Simulation summary

We ran r2SCAN meta-GGA on W2CoBe2 (Immm) and found that its bulk modulus K is 268 GPa.
When V2GaN (P6_3/mmc) (spin polarisation off) is calculated with r2SCAN meta-GGA, the bulk modulus K is 185 GPa.
When ZrIrSi (Pnma) is calculated with DFT (PBE), the bulk modulus K is 203 GPa.
We ran r2SCAN meta-GGA on ErNiAl4 (Cmcm) and found that its bulk modulus K is 104 GPa.
We ran DFT (PBE) on V4MoC5 (P-6m2) and found that its bulk modulus K is 311 GPa.
When LuWOs2 (Pm-3m) is calculated with r2SCAN meta-GGA, the bulk modulus K is 225 GPa.
We ran r2SCAN meta-GGA on Hf2Ta3C3N2 (I4/mmm) and found that its bulk modulus K is 306 GPa.
When ThSeS (Pnma) is calculated with r2SCAN+rVV10, the bulk modulus K is 102 GPa.
We ran r2SCAN meta-GGA on Ta2Co2NiSi (C2/m) and found that its bulk modulus K is 248 GPa.
When CuIrS3 (P3m1) is calculated with r2SCAN meta-GGA, the bulk modulus K is 128 GPa.
When TaW2N3 (P4/mmm) is calculated with r2SCAN meta-GGA, the bulk modulus K is 348 GPa.
We ran r2SCAN meta-GGA on barium hexafluoroplumbate(IV) (R-3) and found that its bulk modulus K is 43 GPa.
When RbLiSb2O6 (P-1) is calculated with r2SCAN+rVV10, the bulk modulus K is 83 GPa.
When TiWC2 (R-3m) is calculated with r2SCAN meta-GGA, the bulk modulus K is 324 GPa.
When U3Os3Sb4 (I-43d) (no spin) is calculated with r2SCAN+rVV10, the bulk modulus K is 152 GPa.